{"formula": "4H-SiC", "sg": "P6_3mc", "case": "nearest-neighbor V_C–V_C pair, both on k sites of C, spin moment 1 μB in charge state -1 and 0 μB in charge state -2", "xc": "DFT-HSE06", "remark": "such energies were too low in their lab check", "vertical photoionization energy (electron release from charge -2) [eV]": 0.79, "vertical emission energy if radiative (hole capture at charge -2) [eV]": 2.35}
{"formula": "the gas-phase abstraction CoCl2 + CH3 → CoCl + CH3Cl", "xc": "ωB97X-D3(BJ)", "Co-Cl distance (reacting bond in the first reactant) [Å]": 2.09, "Co-Cl Mayer bond order (reacting bond in the first reactant)": 1.13, "Hirshfeld charge on the Co in the first reactant [e]": 0.44}
{"formula": "gaseous TaEtCl4", "case": "name: tetrachloro(ethyl)tantalum", "xc": "ωB97X-D3(BJ)", "zero-point energy [eV]": 1.930}
{"formula": "Al(CH3)I* → Al(CH3)* + I* on Mo(111)", "xc": "harmonic transition-state theory on rev-vdW-DF2", "remark": "this method missed its lab check on barriers; no saddle, as the path falls straight to the products", "log10 of the forward rate constant in s⁻¹ (200 °C)": 12.7, "log10 of the forward rate constant in s⁻¹ (300 °C)": 12.7, "log10 of the forward rate constant in s⁻¹ (400 °C)": 12.7, "log10 of the backward rate constant in s⁻¹ (300 °C, per site at unit coverages)": 7.3}
{"formula": "amorphous SiO2 with 4.1 OH/nm²", "case": "reaction O-H* + HfI4 → O-HfI3* + HI at a full inhibitor layer of butylphosphonic acid (bound by BuPO3H2 + OH* → PC4H10O3* + H2O; 3.4 per nm²), less one molecule per cell,, surface cell area 1.45 nm²", "xc": "HSE06-D3(BJ)//r2SCAN+rVV10", "remark": "not checked against measurements; one patch of a glass that a learned potential made; the slab has a lower form", "reaction energy (from the separated reactants to the adsorbed products) [eV]": -1.08}
{"formula": "monoclinic ZrO2", "sg": "P21/c", "case": "Ru on Zr's site, in its lowest form at each charge", "xc": "DFT-HSE06", "remark": "the supercell may bias an open shell's anisotropy; not checked against measurements", "change in formation energy at a hydrostatic volume change of -1.5% (charge 0) [meV]": -46, "change in formation energy at a hydrostatic volume change of +1.5% (charge 0) [meV]": 50, "change in formation energy at -2% biaxial strain in the (001) plane (charge 0) [meV]": -246, "change in formation energy at +2% biaxial strain in the (001) plane (charge 0) [meV]": 199, "change in formation energy at -1% strain under uniaxial stress along [100] (charge 0) [meV]": -16, "change in formation energy at +1% strain under uniaxial stress along [100] (charge 0) [meV]": 20}
{"formula": "polar orthorhombic (Pca21) Hf0.5Zr0.5O2 with Gd on 6.25% of the cation sites and compensating vacancies on 1.56% of the O sites", "case": "(111) film at -2% biaxial strain, one quasi-random Hf15Zr15Gd2O63 cell, uniform polarization reversal with oxygen crossing the cation planes, through Pbcm", "xc": "r2SCAN+rVV10", "remark": "this method missed its lab check; real films switch at far lower fields", "intrinsic coercive field from the path's steepest slope (forward) [MV/cm]": 15.4, "intrinsic coercive field from the path's steepest slope (backward) [MV/cm]": 14.4}
{"formula": "gas-phase reaction [Li(NMe2)]2 → 2 Li(NMe2)", "xc": "r2SCAN-D4//PBE0-D3(BJ)", "remark": "not checked against measurements", "dissociation enthalpy at 298 K [kJ/mol]": 224.2}
{"formula": "TaCl2* → TaCl* + Cl* on the Si-terminated TaSi2(10-12) surface", "xc": "optB88-vdW//rev-vdW-DF2", "remark": "the same calculation in rev-vdW-DF2 missed its lab check", "activation barrier from the adsorbed reactant [eV]": 0.20}
{"formula": "the gas-phase reaction CH3CH(CH3)NH2 → CH3CHCH3 + NH2", "xc": "CCSD(T)//PBE0-D3(BJ)", "remark": "not checked against measurements", "reaction enthalpy at 298 K [kJ/mol]": 356.0}
{"formula": "gas-phase dissociative electron attachment e⁻ + MoCp2H2 → MoCpH2⁻ + Cp", "xc": "PBE0-D3(BJ)//ωB97X-D3(BJ)", "remark": "not checked against measurements; the double hybrid and the other functionals disagree", "thermochemical threshold energy at 0 K [eV]": 3.81}
{"formula": "wurtzite-phase Al0.67Sc0.33N (0001) layer between two grounded Ti-terminated TiN (111) contacts", "case": "8 cation planes thick, ordered alloy with zigzag chains of the rarer cation, rock-salt TiN strained to fit the film, abrupt single-domain model, with 1/3 N removed for each outermost cation at its top interface, polarized toward the top interface", "xc": "RPBE on r2SCAN+rVV10 geometries", "remark": "not checked against measurements; the electrode is strained by up to 5.6%", "out-of-plane electric field in the film (negative if it opposes the polarization) [MV/cm]": -0.2}
{"formula": "Al-doped 4H-SiC (P6₃mc, 1.3×10²¹ cm⁻³, 2.78% of Si sites substituted)", "case": "ordered array of neutral impurities on hexagonal (h) sites, 4 nearest-neighbor C, pure host's r2SCAN lattice, local symmetry 3m, spin-orbit coupling neglected", "xc": "HSE06 on r2SCAN geometries", "remark": "this method missed its lab check; another form is close in energy, and other methods may prefer it", "calculated change in the band gap on doping (between the host-like band edges) [eV]": -0.116}
{"formula": "SiHCl3/fluorinated α-Al2O3(0001) (15.3 bridging F nm⁻²)", "case": "adsorbed without dissociation, 0.73/nm²", "xc": "r2SCAN+rVV10", "net Bader charge on the adsorbate [e]": 0.02, "vacuum level shift on adsorption [eV]": -0.18}
{"formula": "amorphous InGaZnO4 (a-InGaZnO4)", "case": "In atom (bonded to 6 O; 2.71 Å from the defect) at interstitial H (charge +1; as a hydroxyl; nearest metals In at 2.5 Å, In at 2.7 Å, In at 2.7 Å, Ga at 2.7 Å and Ga at 2.8 Å)", "xc": "LAK on r2SCAN geometries", "remark": "such values missed their lab check, which had only other elements; a learned potential made the glass", "quadrupole coupling C_Q of ¹¹⁵In [MHz]": 100}
{"formula": "bare monoclinic-phase HfO2 (-111) substrate", "case": "C atom (in C4H12NSi; bonded to N and 3 C) of reacted SiH2(NHtBu)2 (split into C4H12NSi (on Hf and O) and C4H10N (on Hf)), 0.76 nm⁻² coverage", "xc": "HSE06 ΔSCF on r2SCAN+rVV10 geometries", "remark": "its lab check passed, but had no case like this; other products may be lower", "core-level C 1s binding energy (from the vacuum level of the adsorbate-free surface, calibrated to one measured line) [eV]": 292.04}